First-principles data

Calculations on tetragonal Al2Ca3O6(001) (space group I4/mmm, tetragonal) with r²SCAN yield an electron affinity χ from a semilocal functional of 1.15 eV and an IE (semilocal DFT) of 4.36 eV.